amorphous phase of In-Ga-Zn-O with 3:2:1 cation stoichiometry, O atom (bonded to 1 In and 2 Ga at 1.83 to 2.10 Å), no defects, quench #4 by r²SCAN (remark: such values missed their lab check; a learned potential made the glass) => nuclear quadrupole coupling constant C_Q of ¹⁷O 4.81 MHz, EFG asymmetry parameter η 0.13
diamond-cubic germanium, Ge vacancy neighboring N at a substitutional site, at the measured lattice, charge -2, spin 1/2, about Cs symmetry, nucleus: Ge with 4 Ge at 2.45 to 2.49 Å, 4.33 Å from the atom with the most spin, mean of 2 alike by PBEsol on HSE06 geometries (remark: probably depends on the cell's size; sensitive to the k-mesh) => Voronoi atomic spin population ρ 0.031 electrons
W diffusion along the (10-12)[1-210] symmetric tilt grain boundary in hcp Ru by r²SCAN (remark: this method missed its lab check) => segregation energy relative to the most stable site in bulk Ru (negative = favourable) -0.20 eV
anatase TiO2 (I41/amd) doped with Cl on 0.781% of the O sites (4.6×10²⁰ cm⁻³), neutral dopants repeated periodically, r2SCAN lattice constants of the undoped host, site symmetry m (Cs), SOC neglected by TASK on r²SCAN geometries (remark: not checked against measurements; another form is close in energy, and other methods may prefer it) => cell volume times rms matrix element of the dopant potential between conduction states separated by 0.66 Å⁻¹ and lying 0.12 eV from the band edge 27 eV Å³